Simulation summary

At the r2SCAN+rVV10 level, the reaction Al-O + CH3OH → Al-OCH3 + H-O of one molecule with one Al-O bond in non-crystalline Al2O3 (at one 1.91 Å bond picked as typical, with the attacked Al bonded to 5 O, and the leaving O to 4 Al at angles of 91°, 92° and 156° to the bond, in the product) (remark: a learned potential made the glass; other bonds change too; the attacked bond doesn't fully break) shows a separation between the Al under attack and the departing O of 1.94 angstrom, a r(Al_attacked–O_molecule) of 1.91 angstrom, an internuclear distance r from the transferred H to the O of the attacking molecule of 2.15 angstrom and a distance between the leaving-group oxygen and the transferring hydrogen of 0.98 angstrom.